With ωB97M-V/SMD//B3LYP-D4 with no outer waters, we obtain for the neutral complex [Ti(C3H6NO3)(OH)3(H2O)] in water (distorted octahedral, singlet, ligand bound by 1 amine N and 1 carboxyl O, protonated at alcohol O; ligand, in any protonation state: L-serinate) an E(HOMO) of -10.267 eV, a lowest unoccupied molecular orbital (LUMO) energy (state may be diffuse) of 0.600 eV, a gas-to-solution transfer energy (continuum solvent model) of -183.6 kJ/mol and a dipole moment μ of 15.57 D.
With ωB97M-V/SMD//B3LYP-D4 with no outer waters, we obtain for aqueous [Si(C3H4O3)(OH)3]⁻ (trigonal bipyramidal, singlet, ligand bound by 1 alcohol O and 1 carboxyl O; ligand, in any protonation state: L-lactate) an E(HOMO) of -9.873 eV, a lowest unoccupied molecular orbital (LUMO) energy (state may be diffuse) of 0.842 eV, a gas-to-solution transfer energy (continuum solvent model) of -265.5 kJ/mol and an electric dipole moment μ (centre-of-mass origin) of 4.47 D.
Calculations on the neutral complex [Ni(C7H4O3)(H2O)4] in water (octahedral, triplet, ligand bound by 1 carboxyl O and 1 phenolic O; ligand, in any protonation state: salicylate) with ωB97M-V/SMD//B3LYP-D4 with no outer waters yield an E(HOMO) of -7.855 eV, a lowest unoccupied molecular orbital (LUMO) energy (state may be diffuse) of 0.586 eV, a gas-to-solution transfer energy (continuum solvent model) of -213.8 kJ/mol and a dipole moment μ of 16.46 D.
With ωB97M-V/SMD//B3LYP-D4 with no outer waters, we obtain for aqueous [Hf(H3SiO4)(OH)3(H2O)2] (distorted octahedral, singlet, ligand bound by 1 O, protonated at O ×3; ligand, in any protonation state: silicate) an E(HOMO) of -10.729 eV, a lowest unoccupied molecular orbital (LUMO) energy (state may be diffuse) of 0.516 eV, a gas-to-solution transfer energy (continuum solvent model) of -195.3 kJ/mol and a dipole moment μ of 15.29 D.
With ωB97M-V/SMD//B3LYP-D4 with no outer waters, we obtain for the neutral complex [Pd(NO3)(OH)(H2O)2] in water (square planar, singlet, ligand bound by 1 O; ligand, in any protonation state: nitrate) an E(HOMO) of -9.746 eV, a lowest unoccupied molecular orbital (LUMO) energy (state may be diffuse) of -0.145 eV, a gas-to-solution transfer energy (continuum solvent model) of -116.6 kJ/mol and a dipole moment μ of 11.91 D.
Calculations on the neutral complex [SbCl5(H2O)] in water (octahedral, S = 0) with ωB97M-V/SMD//B3LYP-D4 with no outer waters yield an E(HOMO) of -11.027 eV, a lowest unoccupied molecular orbital (LUMO) energy (state may be diffuse) of -2.605 eV, a gas-to-solution transfer energy (continuum solvent model) of -59.4 kJ/mol and a dipole moment μ of 7.69 D.
With ωB97M-V/SMD//B3LYP-D4 with no outer waters, we obtain for the neutral complex [Al(C2O4)(OH)(H2O)3] in water (octahedral, singlet, ligand bound by 2 carboxyl O; ligand, in any protonation state: oxalate) an E(HOMO) of -10.035 eV, a lowest unoccupied molecular orbital (LUMO) energy (state may be diffuse) of 0.524 eV, a gas-to-solution transfer energy (continuum solvent model) of -250.2 kJ/mol and a dipole moment μ of 18.89 D.
Calculations on aqueous [WO2(OH)2(H2O)2] (distorted octahedral, singlet) with ωB97M-V/SMD//B3LYP-D4 with no outer waters yield an E(HOMO) of -10.735 eV, a lowest unoccupied molecular orbital (LUMO) energy (state may be diffuse) of 0.649 eV, a gas-to-solution transfer energy (continuum solvent model) of -199.1 kJ/mol and a dipole moment μ of 15.81 D.
Calculations on the neutral complex [In(C4H4O6)(OH)(H2O)2] in water (distorted octahedral, singlet, ligand bound by 1 alcohol OH and 2 carboxyl O, protonated at alcohol O and coordinated alcohol O; ligand, in any protonation state: L-tartrate) with ωB97M-V/SMD//B3LYP-D4 with no outer waters yield an E(HOMO) of -10.077 eV, a lowest unoccupied molecular orbital (LUMO) energy (state may be diffuse) of 0.237 eV, a gas-to-solution transfer energy (continuum solvent model) of -283.6 kJ/mol and a dipole moment μ of 22.86 D.
Calculations on the neutral complex [WO2(C2HO4)(C2H2O4)(OH)(H2O)] in water (distorted octahedral, singlet, ligand bound by 2 carboxyl O, protonated at carboxyl O ×3; ligand, in any protonation state: oxalate) with ωB97M-V/SMD//B3LYP-D4 with no outer waters yield an E(HOMO) of -10.821 eV, a lowest unoccupied molecular orbital (LUMO) energy (state may be diffuse) of -0.292 eV, a gas-to-solution transfer energy (continuum solvent model) of -143.7 kJ/mol and a dipole moment μ of 13.54 D.
With ωB97M-V/SMD//B3LYP-D4 with no outer waters, we obtain for [Fe(NH2OH)(OH)(H2O)4]+ in aqueous media (octahedral, quintet, ligand bound by 1 amine N, protonated at O on N; ligand, in any protonation state: hydroxylamine) an E(HOMO) of -8.370 eV, a lowest unoccupied molecular orbital (LUMO) energy (state may be diffuse) of 0.483 eV, a gas-to-solution transfer energy (continuum solvent model) of -353.7 kJ/mol and an electric dipole moment μ (centre-of-mass origin) of 9.49 D.
Calculations on [BiF2(H2O)5]+ in aqueous media (distorted pentagonal bipyramidal, singlet) with ωB97M-V/SMD//B3LYP-D4 with no outer waters yield an E(HOMO) of -10.768 eV, a lowest unoccupied molecular orbital (LUMO) energy (state may be diffuse) of 0.582 eV, a gas-to-solution transfer energy (continuum solvent model) of -405.8 kJ/mol and an electric dipole moment μ (centre-of-mass origin) of 13.57 D.
With ωB97M-V/SMD//B3LYP-D4 with no outer waters, we obtain for [FeF(OH)(H2O)4]+ in aqueous media (octahedral, S = 5/2) an E(HOMO) of -10.861 eV, a lowest unoccupied molecular orbital (LUMO) energy (state may be diffuse) of -0.969 eV, a gas-to-solution transfer energy (continuum solvent model) of -423.8 kJ/mol and an electric dipole moment μ (centre-of-mass origin) of 15.71 D.
Calculations on aqueous [Fe(CH3S)(H2O)5]²⁺ (octahedral, sextet, ligand bound by 1 thiol S; ligand, in any protonation state: methanethiolate) with ωB97M-V/SMD//B3LYP-D4 with no outer waters (remark: a ligand is largely a radical, so the oxidation state is only formal) yield an E(HOMO) of -9.445 eV, a lowest unoccupied molecular orbital (LUMO) energy (state may be diffuse) of -2.292 eV, a gas-to-solution transfer energy (continuum solvent model) of -883.8 kJ/mol and an electric dipole moment μ (centre-of-mass origin) of 12.30 D.
Calculations on [Fe(C6H5O2)(H2O)4]2+ (solvent: water) (octahedral, sextet, ligand bound by 1 phenolic O and 1 phenolic OH, protonated at coordinated phenolic O; ligand, in any protonation state: catecholate) with ωB97M-V/SMD//B3LYP-D4 with no outer waters (remark: a ligand is largely a radical, so the oxidation state is only formal) yield an E(HOMO) of -8.714 eV, a lowest unoccupied molecular orbital (LUMO) energy (state may be diffuse) of -2.394 eV, a gas-to-solution transfer energy (continuum solvent model) of -823.9 kJ/mol and an electric dipole moment μ (centre-of-mass origin) of 12.86 D.
Calculations on [SbF(OH)4]2- in aqueous media (spin singlet, distorted square-pyramidal coordination) with ωB97M-V/SMD//B3LYP-D4 with no outer waters yield an E(HOMO) of -8.104 eV, a lowest unoccupied molecular orbital (LUMO) energy (state may be diffuse) of 1.141 eV, a gas-to-solution transfer energy (continuum solvent model) of -891.3 kJ/mol and an electric dipole moment μ (centre-of-mass origin) of 2.58 D.
With ωB97M-V/SMD//B3LYP-D4 with no outer waters, we obtain for aqueous [Cu(C5H7O2)(OH)(H2O)2] (square pyramidal, doublet, ligand bound by 2 carbonyl O; ligand, in any protonation state: acetylacetonate) an E(HOMO) of -8.804 eV, a lowest unoccupied molecular orbital (LUMO) energy (state may be diffuse) of 0.065 eV, a gas-to-solution transfer energy (continuum solvent model) of -136.6 kJ/mol and a dipole moment μ of 10.25 D.
With ωB97M-V/SMD//B3LYP-D4 with no outer waters, we obtain for the neutral complex [TaF(OH)4(H2O)] in water (octahedral, S = 0) an E(HOMO) of -11.158 eV, a lowest unoccupied molecular orbital (LUMO) energy (state may be diffuse) of 0.691 eV, a gas-to-solution transfer energy (continuum solvent model) of -158.7 kJ/mol and a dipole moment μ of 10.63 D.
Calculations on the neutral complex [CrO2F(OH)] in water (tetrahedral configuration, multiplicity 1) with ωB97M-V/SMD//B3LYP-D4 with no outer waters yield an E(HOMO) of -12.157 eV, a lowest unoccupied molecular orbital (LUMO) energy (state may be diffuse) of -1.900 eV, a gas-to-solution transfer energy (continuum solvent model) of -34.5 kJ/mol and a dipole moment μ of 3.53 D.
With ωB97M-V/SMD//B3LYP-D4 with no outer waters, we obtain for [Ni(C2H3N3)(H2O)5]2+ (solvent: water) (octahedral, triplet, ligand bound by 1 ring N, protonated at ring N; ligand, in any protonation state: 1,2,4-triazole) an E(HOMO) of -10.583 eV, a lowest unoccupied molecular orbital (LUMO) energy (state may be diffuse) of 0.437 eV, a gas-to-solution transfer energy (continuum solvent model) of -812.5 kJ/mol and an electric dipole moment μ (centre-of-mass origin) of 4.24 D.
With ωB97M-V/SMD//B3LYP-D4 with no outer waters, we obtain for the neutral complex [Y(OH)3(H2O)4] in water (capped octahedral, singlet) an E(HOMO) of -10.032 eV, a lowest unoccupied molecular orbital (LUMO) energy (state may be diffuse) of 0.526 eV, a gas-to-solution transfer energy (continuum solvent model) of -208.4 kJ/mol and a dipole moment μ of 3.87 D.
Calculations on aqueous [GeCl2(OH)2(H2O)] (trigonal bipyramidal, singlet) with ωB97M-V/SMD//B3LYP-D4 with no outer waters yield an E(HOMO) of -10.880 eV, a lowest unoccupied molecular orbital (LUMO) energy (state may be diffuse) of 0.253 eV, a gas-to-solution transfer energy (continuum solvent model) of -71.3 kJ/mol and a dipole moment μ of 5.44 D.
Calculations on [Zn(C6H5O7)(OH)(H2O)]2- in aqueous media (distorted trigonal bipyramidal, singlet, ligand bound by 1 alcohol OH and 2 carboxyl O, protonated at coordinated alcohol O; ligand, in any protonation state: citrate) with ωB97M-V/SMD//B3LYP-D4 with no outer waters yield an E(HOMO) of -9.532 eV, a lowest unoccupied molecular orbital (LUMO) energy (state may be diffuse) of 0.642 eV, a gas-to-solution transfer energy (continuum solvent model) of -795.7 kJ/mol and an electric dipole moment μ (centre-of-mass origin) of 11.17 D.
Calculations on [Cr(HPO4)(H2O)5]+ in aqueous media (octahedral, quartet, ligand bound by 1 phosphoryl O, protonated at phosphoryl O; ligand, in any protonation state: phosphate) with ωB97M-V/SMD//B3LYP-D4 with no outer waters yield an E(HOMO) of -10.070 eV, a lowest unoccupied molecular orbital (LUMO) energy (state may be diffuse) of 0.087 eV, a gas-to-solution transfer energy (continuum solvent model) of -531.4 kJ/mol and an electric dipole moment μ (centre-of-mass origin) of 26.40 D.